Calculated properties

Compound & Space group & Case & Functional & Remark & Result \\
\hline
CaCu$_2$Al intermetallic & R$\bar{3}$m & (10$\bar{1}$0) surface, 12.1 Å film & DFT-HSE06 & - & D(E) averaged from about 0.2 eV below to about 0.2 eV above E$_F$ 0.382 states/eV per atom \\
Sc$_2$HfIr$_2$ intermetallic & P$\bar{3}$m1 & (11$\bar{2}$0) surface, 8.9 Å film & optB88-vdW & - & D(E) averaged from about 0.2 eV below to about 0.2 eV above E$_F$ 0.845 states/eV per atom \\
Hf$_2$NiCu$_3$Al$_2$ intermetallic & P3m1 & (11$\bar{2}$0) surface, 6.2 Å film & r²SCAN+rVV10 & - & D(E) averaged from about 0.2 eV below to about 0.2 eV above E$_F$ 0.649 states/eV per atom \\
scandium niobium silicide ScNb$_2$Si$_2$ & P4/mbm & (1 0 0) surface, 6.9 Å film & r²SCAN+D3(BJ)-ATM & - & D(E) averaged from about 0.2 eV below to about 0.2 eV above E$_F$ 0.872 states/eV per atom \\
Ag$_3$GaAl$_2$ intermetallic & Pmmn & (0 1 0) surface, 4.4 Å film & DFT-HSE06 & - & D(E) averaged from about 0.2 eV below to about 0.2 eV above E$_F$ 0.386 states/eV per atom \\
strontium palladium arsenide SrPdAs & P6$_3$/mmc & (11$\bar{2}$0) surface, 8.5 Å film & BLYP & - & D(E) averaged from about 0.2 eV below to about 0.2 eV above E$_F$ 0.857 states/eV per atom \\
TiCoP & Pnma & (010) surface, 5.3 Å film & r²SCAN+rVV10 & - & D(E) averaged from about 0.2 eV below to about 0.2 eV above E$_F$ 0.849 states/eV per atom \\
tantalum niobium germanide TaNb$_4$Ge$_3$ & I4/mcm & (1 0 1) surface, 9.1 Å film & rev-vdW-DF2 & - & D(E) averaged from about 0.2 eV below to about 0.2 eV above E$_F$ 0.646 states/eV per atom \\
Pd$_8$AuZn$_2$ intermetallic & C2/m & (0 0 1) surface, 11.8 Å film & r²SCAN+SOC & - & D(E) averaged from about 0.2 eV below to about 0.2 eV above E$_F$ 0.801 states/eV per atom \\
CoNi intermetallic & P$\bar{6}$m2 & (11$\bar{2}$0) surface, 4.9 Å film & DFT-PBEsol & - & D(E) averaged from about 0.2 eV below to about 0.2 eV above E$_F$ 1.417 states/eV per atom; spin polarisation near the Fermi level -78.05 %; maximum site-projected spin moment 1.971 μB \\
Ti$_3$Ta$_2$Ru$_4$Co intermetallic & P4mm & (1 1 0) surface, 8.6 Å film & DFT (LDA) & - & D(E) averaged from about 0.2 eV below to about 0.2 eV above E$_F$ 0.749 states/eV per atom \\
lanthanum rhodium palladium germanide La$_2$RhPdGe$_4$ & Amm2 & - & HISS & - & D(E) averaged from about 0.2 eV below to about 0.2 eV above E$_F$ 0.370 states/eV per atom \\
Pd2AuAg2In2 & C2/m & (100) surface, 4.6 Å film & DFT-PBEsol & doubtful & D(E) averaged from about 0.2 eV below to about 0.2 eV above E$_F$ 0.413 states/eV per atom \\
Nb$_5$Mo$_4$Co intermetallic & P4/mmm & - & DFT-HSE06 & - & D(E) averaged from about 0.2 eV below to about 0.2 eV above E$_F$ 0.519 states/eV per atom \\
tantalum vanadium boride TaVB$_4$ & P6/mmm & (11$\bar{2}$0) surface, 7.6 Å film & DFT-r2SCAN & - & D(E) averaged from about 0.2 eV below to about 0.2 eV above E$_F$ 0.280 states/eV per atom \\
vanadium monoxide (0 0 1) & P4/nmm & 17.9 Å film & PBEsol+U & - & D(E) averaged from about 0.2 eV below to about 0.2 eV above E$_F$ 0.770 states/eV per atom \\
NbZnGa & P4/nmm & (100) surface, 9.2 Å film & rMS-RPBEl & - & D(E) averaged from about 0.2 eV below to about 0.2 eV above E$_F$ 0.561 states/eV per atom \\
Y$_2$Cu$_2$Ga intermetallic & C2/c & (0 1 0) surface, 5.4 Å film & DFT (LDA) & - & D(E) averaged from about 0.2 eV below to about 0.2 eV above E$_F$ 0.968 states/eV per atom \\
CsRh2As2 & I4/mmm & (100) surface, 8.0 Å film & DFT-r2SCAN & - & D(E) averaged from about 0.2 eV below to about 0.2 eV above E$_F$ 0.701 states/eV per atom \\
Au6Cu5 & Immm & (001) surface, 17.8 Å film & HSEsol & - & D(E) averaged from about 0.2 eV below to about 0.2 eV above E$_F$ 0.235 states/eV per atom \\
ordered LaSe$_{0.8}$S$_{0.2}$ (1 1 0) & I4/mmm & 6.0 Å film & DFT (LDA) & - & D(E) averaged from about 0.2 eV below to about 0.2 eV above E$_F$ 0.433 states/eV per atom \\
Mg$_3$Ga intermetallic & Pm$\bar{3}$m & - & optB86b-vdW & - & D(E) averaged from about 0.2 eV below to about 0.2 eV above E$_F$ 0.390 states/eV per atom; average band velocity magnitude at E$_F$ 10.28 10⁵ m/s \\
Pd$_2$Ni$_2$Zn$_3$ intermetallic & R$\bar{3}$m & (10$\bar{1}$1) surface, 10.5 Å film & DFT-PBEsol & - & D(E) averaged from about 0.2 eV below to about 0.2 eV above E$_F$ 0.510 states/eV per atom \\
hafnium zirconium titanium nitride HfZr$_2$Ti$_2$N$_5$ & I4mm & - & DFT-PBEsol & - & D(E) averaged from about 0.2 eV below to about 0.2 eV above E$_F$ 0.387 states/eV per atom; G$_{VRH}$ 171.8 GPa; Young's modulus (Voigt–Reuss–Hill average) 426.4 GPa; elastic tensor component C$_{11}$ 501.1 GPa; elastic tensor component C$_{12}$ 210.8 GPa; elastic tensor component C$_{13}$ 120.4 GPa \\
scandium gallium germanide Sc$_3$Ga$_4$Ge$_2$ & P$\bar{6}$2m & - & HSE12 & - & D(E) averaged from about 0.2 eV below to about 0.2 eV above E$_F$ 0.297 states/eV per atom \\
AuCu5 & P-62m & (10-10) surface, 15.6 Å film & r²SCAN+SOC & doubtful & D(E) averaged from about 0.2 eV below to about 0.2 eV above E$_F$ 0.302 states/eV per atom \\
BaCa$_2$Mg$_2$Sn$_2$ intermetallic & R$\bar{3}$m & (10$\bar{1}$1) surface, 8.7 Å film & mBEEF & - & D(E) averaged from about 0.2 eV below to about 0.2 eV above E$_F$ 0.634 states/eV per atom \\
TaPt2 & I4/mmm & (110) surface, 11.9 Å film & DFT-r2SCAN & - & D(E) averaged from about 0.2 eV below to about 0.2 eV above E$_F$ 0.458 states/eV per atom \\
titanium aluminum antimonide Ti$_5$AlSb$_2$ & I4/mcm & (1 0 1) surface, 9.2 Å film & DFT-PBEsol & - & D(E) averaged from about 0.2 eV below to about 0.2 eV above E$_F$ 1.241 states/eV per atom \\
CoPt$_3$ intermetallic & Pmmm & (1 1 0) surface, 8.8 Å film & DFT-r2SCAN & - & D(E) averaged from about 0.2 eV below to about 0.2 eV above E$_F$ 0.949 states/eV per atom; spin polarisation near the Fermi level -30.53 %; maximum site-projected spin moment 2.299 μB \\
rhodium nickel silicide Rh$_4$NiSi$_2$ & R$\bar{3}$m & (0001) surface, 13.1 Å film & DFT-HSE06 & - & D(E) averaged from about 0.2 eV below to about 0.2 eV above E$_F$ 0.293 states/eV per atom; spin polarisation near the Fermi level 12.53 %; maximum site-projected spin moment 1.300 μB \\
Cu$_2$PSe$_4$ (1 0 1) & I$\bar{4}$2m & 14.5 Å film & r²SCAN+SOC & - & D(E) averaged from about 0.2 eV below to about 0.2 eV above E$_F$ 0.824 states/eV per atom \\